[HSE06] orthorhombic AlGaScZn2 [Imm2], at the lattice parameters of LaZn2GaAl: calculated band gap = 0.00 eV
[SevenNet-l3i5 (machine-learned potential)] MoWTi2Si4 [Pmm2] (remark: without LO-TO splitting): highest zone-center phonon = 400 cm⁻¹
[GGA-PBEsol] orthorhombic ordered Sn0.2Ge0.8 [Imma], (100) in-plane biaxial strain of +2.4%, no out-of-plane cell relaxation: density of states within about 0.2 eV of the Fermi level = 0.092 states/eV per atom, energy relative to the unstrained cell = 12.27 meV/atom, mean in-plane stress, positive in tension = 3.033 GPa
[GGA-PBEsol] monoclinic IrRu [C2/m]: density of states within about 0.4 eV of the Fermi level = 0.938 states/eV per atom, highest zone-centre vibration of the computed cell = 243.3 cm⁻¹, energy of mixing from Ru and Ir in the P63/mmc structure = -79.77 meV/atom
[GGA-PBEsol] tetragonal AuCuPtTi [I-4m2]: elastic Debye temperature = 303.1 K
[GGA-PBEsol] monoclinic CaHg2 [C2/m]: volume = 24.3 Å³ per atom
[HSE06] tetragonal AlGe2Sb [I-42d], biaxially strained by +0.8% in the (001) plane: calculated smallest direct gap = 0.799 eV, energy relative to the unstrained cell = 1.089 meV/atom, mean in-plane stress, positive in tension = 0.815 GPa
[AM05+SOC] MgVO2 [C2/m], +2% uniaxial strain along [100], other dimensions held: magnetic moment = 0.00 μB per atom